Calculated properties

- a-MgSiO₃, reaction Mg-O + H2 → Mg-H + H-O of one molecule with one Mg-O bond, molecule placed beside a representative 2.21 Å Mg–O bond prior to reaction, attacked Mg with 5 O neighbours, leaving O with 2 Si and 1 Mg at 90°, 120° to the bond: r²SCAN+rVV10 (remark: a learned potential made the glass; other bonds change too) Bader effective charge of the Mg being attacked 1.72 e, QTAIM charge of the leaving O atom -1.65 e, Bader effective charge of the attacking H atom from the molecule 0.04 e, q_Bader(transferred H) -0.05 e